| formula | symmetry | system | theory | remark | result |
|---|---|---|---|---|---|
| ZrHfCSi | P4/mmm | - | SevenNet-0 (machine-learned potential) | - | bulk modulus K 160 GPa |
| SnGaAg14 | Amm2 | neutral Ag self-interstitial (Ag_i), cell size N_atoms = 32 | HSE06 | - | density of states within about 0.4 eV of the Fermi energy 0.212 states/eV per atom |
| ordered Cd0.8Zn0.2S0.8Se0.2 | R3m | (11-20) surface, 8.2-Å-thick slab | PBEsol | - | ionization potential (IP) 5.94 eV |
| ordered Mg4Ag3Al0.5Ga0.5 | I4/mmm | - | AM05 | - | density of states within about 0.4 eV of the Fermi energy 0.296 states/eV per atom |
| Tl2ZrSe3 | P21/m | (010) surface, 6.0 Å film | HSE06 | - | ionization potential (IP) 5.72 eV |
| ordered Cd0.8Hg0.2S0.6Te0.4 | Cm | Bi dopant on a Te site (Bi_Te) (next to 2 Cd and 2 Hg), substitution level 1/6 | HSE06 | - | computed energy gap between occupied and unoccupied states 0.000 eV |
| ScYB4 | P6/mmm | Hf dopant on an Y site (Hf_Y), substitution level 1/9 | r²SCAN+rVV10 | - | ΔE_sub -0.91 eV |
| Sn3CuAg11Sb | Pmm2 | neutral Ag vacancy defect (Vac_Ag) (site 6 of 6), pure-element reservoirs, 32-atom supercell | PBEsol | - | E_form 0.52 eV |
| Al3AgCuSc | P63/mmc | - | WC | doubtful: it includes the strain energy of another functional's geometry | formation energy from the elements -0.28 eV atom⁻¹ |
| H2InPO5 | P-1 | neutral O vacancy (site 4 of 5), 36-atom cell | BEEF-vdW | - | computed largest gap near EF 3.778 eV; computed energy gap between occupied and unoccupied states 3.778 eV |
| Ni3TiSi8 | C2/m | As dopant on a Si site (As_Si) (site 2 of 4), substitution level 1/24 | HSE06 | - | density of states within about 0.4 eV of the Fermi energy 0.291 states/eV per atom |
| Ag2SiAs2 | I-42d | (110) surface, 12.0-Å-thick slab | sX-LDA | - | computed bandgap 1.34 eV |
| La5CoSn | P4/mmm | - | r2SCAN | - | lattice constant a 4.997 Å; cell parameter along the c axis 8.285 Å; ρ 7.000 g/cm³; mean NN distance 3.134 Å; mean Sn–neighbor distance (12 nearest neighbors) 3.549 Å |
| SrCa2Pd2 | P4/mbm | (100) surface, 7.9 Å film | WC | doubtful: it includes the strain energy of another functional's geometry | surface formation energy 0.79 J/m² |
| ordered PbSnSe1.25S0.25Te0.5 | Fmm2 | - | r2SCAN | - | ρ 6.974 g/cm³; mean NN distance 2.965 Å; lattice constant a 8.692 Å; lattice constant b 12.35 Å; cell parameter along the c axis 17.62 Å; mean S–neighbor distance (6 nearest neighbors) 2.993 Å |
| Fe3B2 | P4/mbm | - | PET-OMat-S (machine-learned potential) | - | Voigt–Reuss–Hill shear modulus 115.2 GPa; VRH Young's modulus 294.1 GPa; elastic stiffness c11 356.3 GPa; elastic stiffness c12 141.4 GPa; elastic stiffness c13 175.6 GPa; elastic stiffness c33 285.1 GPa |